{"compound": "surface reaction PF_ad → F_ad + P_ad on the mixed Ru–Si termination of RuSi(110) (structure type CsCl)", "method": "optB88-vdW//rev-vdW-DF2", "remark": "the same calculation in rev-vdW-DF2 missed its lab check", "activation barrier from the adsorbed reactant [eV]": 0.29}
{"compound": "surface reaction Al(CH3)BrCl_ads → AlBrCl_ads + CH3_ads on Al3Ti(110), Al termination", "method": "rev-vdW-DF2", "remark": "this method missed its lab check", "activation barrier from the adsorbed reactant [eV]": 0.34, "energy of the transition state relative to the gas-phase reactant [eV]": -1.48}
{"compound": "reaction cyclo[CH(SiI2)CHCHCHCH]* → cyclo[CH(SiI)CHCHCHCH]* + I* on Si-terminated TiSi(210) (axes b < c < a)", "method": "optB88-vdW//rev-vdW-DF2", "remark": "the same calculation in rev-vdW-DF2 missed its lab check", "activation barrier from the adsorbed reactant [eV]": 0.01}
{"compound": "CH3C(CH2)(CH3)NH2(ads) → CH3C(CH2)CH3(ads) + NH2(ads) on mixed-terminated (N/Ti) TiN(100)", "method": "RPBE//rev-vdW-DF2", "activation barrier from the adsorbed reactant [eV]": 0.77}
{"compound": "reaction CH3* → CH2* + H* on Al-terminated θ-CuAl2(001) precovered with 8.2 CH3 per nm²", "system": "surface cell area 1.46 nm²", "method": "RPBE//rev-vdW-DF2", "remark": "the surface itself rearranges; the layer rearranges into a higher form than its reference, and a lower one may exist", "activation barrier from the adsorbed reactant [eV]": 1.76, "reverse activation barrier from the separately adsorbed products [eV]": 1.55, "energy of the transition state less that on the clean surface, both relative to the gas [eV]": 1.67}
{"compound": "reaction Rh(acac)(CO)2* → Rh(CO)2* + acac* on Rh(111) precovered with 3.8 NH per nm²", "system": "1.57 nm² cell, acac: acetylacetonate", "method": "r²SCAN+rVV10//rev-vdW-DF2", "remark": "the same calculation in rev-vdW-DF2 missed its lab check on clean surfaces' barriers; the slab's lower magnetic state isn't used", "activation barrier from the adsorbed reactant [eV]": 1.01, "energy of the transition state relative to the gas-phase reactant [eV]": -2.45, "energy of the transition state less that on the clean surface, both relative to the gas [eV]": 0.54}
{"compound": "reaction Mo(N(CH3)2)2* → Mo(N(CH3)2)* + N(CH3)2* on Mo/N-terminated β-Mo2N(001)", "method": "RPBE//rev-vdW-DF2", "remark": "the saddle has no imaginary mode on a rigid slab; an earlier saddle may be higher", "activation barrier from the adsorbed reactant [eV]": 1.30}
{"compound": "Rh(cyclo[CCHCHCHCH])(CO)2* → Rh(CO)2* + cyclo[CCHCHCHCH]* on the Al/Rh-terminated RhAl(110) surface", "method": "rev-vdW-DF2", "remark": "this method missed its lab check; the barrier may be too low, as DFT didn't follow the whole path", "activation barrier from the adsorbed reactant [eV]": 1.26}
{"compound": "Al(C2H5)2(ads) → Al(C2H5)(ads) + C2H5(ads) on mixed-terminated (Al/Sc) Al3Sc(111)", "method": "r²SCAN+rVV10//rev-vdW-DF2", "remark": "the same calculation in rev-vdW-DF2 missed its lab check", "activation barrier from the adsorbed reactant [eV]": 0.72}
{"compound": "WOCl2(a) → WOCl(a) + Cl(a) on the W(110) facet", "method": "r²SCAN+rVV10//rev-vdW-DF2", "remark": "the same calculation in rev-vdW-DF2 missed its lab check", "activation barrier from the adsorbed reactant [eV]": 0.25}
{"compound": "elementary step (CH3)3CN* → CH3C(CH3)N* + CH3* over the Si termination of hexagonal MoSi2(10-11)", "method": "rev-vdW-DF2", "remark": "this method missed its lab check", "activation barrier from the adsorbed reactant [eV]": 2.04}
{"compound": "HCN(a) → CH(a) + N(a) on the Ru(0001) surface with a preadsorbed nitrogen density of 5.9 atoms/nm²", "system": "surface cell area 1.02 nm²", "method": "RPBE//rev-vdW-DF2", "remark": "the barrier may be too high, as the path starts above the reactants' lowest state", "activation barrier from the adsorbed reactant [eV]": 1.18, "reverse activation barrier from the separately adsorbed products [eV]": 1.52, "energy of the transition state less that on the clean surface, both relative to the gas [eV]": 1.38}
{"compound": "decomposition of Ta(N(CH3)2)4* to Ta(N(CH3)2)3* and N(CH3)2* on the silicon-terminated (10-12) surface of TaSi2", "method": "RPBE//rev-vdW-DF2", "activation barrier from the adsorbed reactant [eV]": 0.66}
{"compound": "dissociation of adsorbed Al(CH3CH(CH2)CH3)2Cl into adsorbed Al(CH3CH(CH2)CH3)Cl and CH3CH(CH2)CH3 on Al-terminated RuAl(100)", "method": "rev-vdW-DF2", "remark": "this method missed its lab check", "activation barrier from the adsorbed reactant [eV]": 0.82, "energy of the transition state relative to the gas-phase reactant [eV]": -1.22}
{"compound": "CCCH(O)O* → HCOO* + C2* on Mo(321)", "method": "RPBE//rev-vdW-DF2", "activation barrier from the adsorbed reactant [eV]": 0.30}
{"compound": "dissociation of adsorbed MoOCl into MoO* and Cl* on Si-terminated Mo3Si(110)", "method": "r²SCAN+rVV10//rev-vdW-DF2", "remark": "the same calculation in rev-vdW-DF2 missed its lab check", "activation barrier from the adsorbed reactant [eV]": 0.97}